Simulation summary

| compound | case | theory | remark | result |
|---|---|---|---|---|
| baddeleyite-type hafnium oxide | lanthanum on the hafnium site paired with interstitial copper (La_Hf–Cuᵢ), charge +1, spin 1/2, about C1 symmetry, nucleus: Cu with 4 O at 1.91 to 1.92 Å and 2 Hf at 2.56 Å, part of the defect and with the most spin | PBEsol on HSE06 geometries | transition-metal guests' couplings missed their lab check; the orbital term is left out, and may be large | ⁶³Cu anisotropic hyperfine constant b (A∥ = a + 2b) -201 MHz |
| α-cristobalite SiO₂(101) with 4.9 × 10¹⁴ NH₂ cm⁻² | etch step (*O)3Si(NH2) + HF(g) → (*O)3SiF + NH3(g) (HF replacing NH2), lateral cell size: 1.63 nm² | transition-state theory on HSE06-D3(BJ)//r2SCAN+rVV10 | r2SCAN+rVV10 missed its lab check on barriers; the surface is metastable, as it has a lower form | log₁₀[r(1 Torr, 250 °C)/s⁻¹] for reaction from the gas phase (r per free site) -1.4; log₁₀[r(1 Torr, 600 °C)/s⁻¹] for reaction from the gas phase (r per free site) 0.0; log10 of the elementary-step rate constant in s⁻¹ from the adsorbed state at T = 25 °C -4.3; log10 of the elementary-step rate constant in s⁻¹ from the adsorbed state at T = 250 °C 2.8; log10 of the elementary-step rate constant in s⁻¹ from the adsorbed state at T = 600 °C 6.6 |